Task: estimate the PET-OMat-S (machine-learned potential) result for HfZr2AuN [P4/mmm, no. 123].
Answer: cell volume per atom 17.5 Å³ per atom

Q: What does GGA-PBEsol give for a substitutional aluminum impurity at the gallium site (AlGa) in Y3NiIn2Ga3 [P31m, no. 157] (1 in 9)?
A: The N(E) within ~0.4 eV of EF is 0.402 states/eV per atom.

Q: What does r²SCAN give for a neutral iodine vacancy (VI) in ordered AgBr0.75I0.25 [I-42m, no. 121] (32-atom cell) (remark: doubtful: the cell, or its vacuum, may be too small for this result)?
A: The mean outward displacement of first-shell atoms from the defect site is 1.264 Å and the largest displacement of a host atom is 1.335 Å.

Task: estimate the HSE result for LaYBi (100) [P4/nmm, no. 129] (11.5 Å film).
Answer: N(E) within ~0.2 eV of EF 0.877 states/eV per atom

Task: estimate the HSE result for a substitutional cobalt impurity at the nickel site (CoNi) in ZrNi2Si2 [I4/mmm, no. 139] (1 in 10).
Answer: N(E) within ~0.4 eV of EF 0.355 states/eV per atom, spin polarization P close to the Fermi level -8.20 %, total magnetization of the cell 2.8 μ_B and largest atomic spin magnetic moment 1.576 μ_B

Q: What does r²SCAN give for a substitutional phosphorus impurity at the nitrogen site (PN) (site 4 of 4) in In2Ga3AlN6 [R3, no. 146] (1 in 12)?
A: The substitution energy E_sub is 1.42 eV.

Task: estimate the DFT-LDA result for a neutral zinc vacancy (VZn) in Mg3Y3Zn2Al [P31m, no. 157] (27-atom cell, from the pure elements) (remark: doubtful: it includes the strain energy of another functional's geometry).
Answer: ΔEf 1.81 eV

Q: What does GGA-PBEsol give for the (010) surface of BeCdSe2 [Pmc21] (13.9 Å film)?
A: The surface energy σ is 0.42 J m-2.

Task: estimate the r2SCAN+rVV10 result for a substitutional chlorine impurity at the selenium site (ClSe) (site 1 of 2) in ordered MoSe0.5Te1.5 [P1, no. 1] (1 in 4).
Answer: substitution energy E_sub 0.54 eV

Q: What does r2SCAN+rVV10 give for a substitutional nickel impurity at the copper site (NiCu) in Sr2CuCrO3S [P4/nmm, no. 129] (25% Ni)?
A: The total magnetization of the cell is 13 μ_B and the largest atomic spin magnetic moment is 2.433 μ_B.

Task: estimate the r²SCAN result for the (110) surface of Ta2NbMo3 [P4/mmm] (4.5 Å film).
Answer: work function 4.53 eV

Task: estimate the TASK result for BaGd2O4 [Fd-3m, no. 227].
Answer: largest atomic spin magnetic moment 6.741 μ_B

Task: estimate the GGA-PBEsol result for the (110) surface of Rh3Ni [Pmmm] (10.8 Å film).
Answer: work function 5.28 eV

Task: estimate the GGA-PBEsol result for a neutral gallium vacancy (VGa) (6-fold site) in Mg2Ga3AlO8 [C2/m, no. 12] (28-atom cell).
Answer: calculated largest Eg near the Fermi energy 2.778 eV and calculated E_LUMO − E_HOMO 0.000 eV

Q: What does r²SCAN give for the (100) surface of Nb2W2Mo3 [C2/m] (5.0 Å film)?
A: The surface energy σ is 3.26 J m-2.

Q: What does GGA-PBEsol give for Ca3MnGa3Ge2 (10-10) [P-62m, no. 189] (6.0 Å film)?
A: The net spin moment is 0.39 μB per atom.

Q: What does PET-OMAD-S (machine-learned potential) give for Rb2CdSnTe4 (100) [I-42m, no. 121] (4.4 Å film)?
A: The surface energy σ is 0.18 J m-2.

Task: estimate the rVV10 result for a freestanding sheet of AlPSiS [P3m1, no. 156] (1 layer).
Answer: cleaving energy 0.32 J m-2

Q: What does r2SCAN-L give for Nb2V2B3 [C2/m, no. 12]?
A: The ΔEf is -0.40 eV per atom.

Q: What does r2SCAN+rVV10 give for FePtCu2 (100) [I-4m2, no. 119] (7.4 Å film)?
A: The work function is 4.82 eV.

Task: estimate the PET-OMat-S (machine-learned potential) result for a neutral nickel vacancy (VNi) (next to 8 Al, 2 Ni and 2 Pt) in TiPtNi3Al5 [P1, no. 1] (30-atom cell, from the pure elements).
Answer: ΔEf 1.06 eV

Q: What does PET-OMat-S (machine-learned potential) give for FeIr4Rh3 (010) [C2/m, no. 12] (4.0 Å film)?
A: The surface energy σ is 2.59 J m-2.

Task: estimate the r2SCAN+rVV10 result for a neutral Sc-on-Mg antisite in Mg2Y3Sc [P4/mmm] (54-atom cell, from the pure elements).
Answer: ΔEf 0.45 eV

Task: estimate the MACE-MPA-0+D3(BJ) (machine-learned potential) result for a neutral tellurium antisite on the indium site (TeIn) in a sheet of AuInTe2 (32-atom cell, from the pure elements).
Answer: ΔEf 1.90 eV

Task: estimate the HISS result for Au substituting for Pt (site 1 of 4) in Ca2Pt7ZnP3 [I-4m2] (1 in 14).
Answer: N(E) within ~0.4 eV of EF 0.231 states/eV per atom

Task: estimate the HSE12 result for CsKZn2As2 (11-20) [P-3m1, no. 164] (6.3 Å film).
Answer: ionization potential 4.15 eV

Task: estimate the r²SCAN result for Cd3Zn2Se2Te3 [Cm, no. 8].
Answer: calculated largest Eg near the Fermi energy 0.812 eV and calculated E_LUMO − E_HOMO 0.812 eV

Task: estimate the r2SCAN+rVV10 result for the (11-20) surface of RbPdF6 [R-3m] (7.7 Å film).
Answer: work function 9.09 eV

Q: What does SOGGA give for a neutral platinum vacancy (VPt) (next to 10 Pt and 2 W) in WPt5 [R32, no. 155] (24-atom cell)?
A: The N(E) within ~0.4 eV of EF is 0.828 states/eV per atom.

Task: estimate the GAM result for Cd2SnGeP3As [P1, no. 1].
Answer: hole effective mass (harmonic mean over directions) 0.135 m₀

Q: What does r²SCAN give for Sc substituting for Gd (18-fold site) in Gd2Ni12As7 [P-6] (1 in 4)?
A: The substitution energy E_sub is 0.40 eV.

Task: estimate the HSE03 result for the (001) surface of CaPdIn2 [Cmcm] (15.5 Å film).
Answer: work function 4.06 eV